Computed values

## conversion of adsorbed CH₂C(O)CHC(C)O and adsorbed oxygen into adsorbed CHC(O)CHC(C)O and adsorbed OH on Rh(211)
harmonic transition-state theory on optB88-vdW//rev-vdW-DF2 results
remark: the same calculation in rev-vdW-DF2 missed its lab check on barriers
log10(kf/s⁻¹) at 200 °C, per site at unit coverages: -4.9
log10(kf/s⁻¹) at 300 °C, per site at unit coverages: -1.8
log10(kf/s⁻¹) at 400 °C, per site at unit coverages: 0.4
log10 of the reverse rate coefficient in s⁻¹ per surface site at 300 °C, for unit coverages of the reacting species: -0.7